DFT results

| crystal | system | functional | remark | log10 of the relative uptake rate on Cu(111) versus SiO2 at 150 °C | log10 of the relative uptake rate on Cu(111) versus SiO2 at 250 °C | log10 of the relative uptake rate on Cu(111) versus SiO2 at 350 °C |
|---|---|---|---|---|---|---|
| bare Cu(111) versus amorphous SiO2 with 4.1 OH per nm² | initial uptake of Hf(NO3)4 after the inhibitor bis(dimethylamino)dimethylsilane (100 Pa; a full layer wherever it stays), precursor at 10 Pa | transition-state theory on optB88-vdW//r2SCAN+rVV10 (no better than guessing on published processes) | r2SCAN+rVV10 missed its lab check on sticking probabilities; first steps on ideal surfaces, not a film's selectivity; one patch of a glass that a learned potential made; the slab has a lower form; this approach missed its lab check on selectivity; uptake on Cu(111) may be too high; uptake on SiO2 is rough | 8.1 | 7.6 | 7.3 |